Calculated properties

1. cubic MgCu2In (Fm-3m): PET-OMat-S (machine-learned potential) bulk modulus B_0 84 GPa
2. HfZr3Bi4 (Pmmn), neutral Zr vacancy (next to 6 Bi, 1 Hf and 3 Zr), 32-atom cell: BEEF-vdW mean density of states in a window of roughly ±0.4 eV centred on E_F 0.641 states/eV per atom
3. triclinic TiV7O16 (P1): WC (remark: doubtful: it includes the strain energy of another functional's geometry) ΔH_mix relative to TiO2 (Pbca) and VO2 (Pbca) 9.813 meV atom⁻¹
4. tetragonal Ti5In2Sn (I4/mmm): SevenNet-0 (machine-learned potential) bulk modulus B_0 98 GPa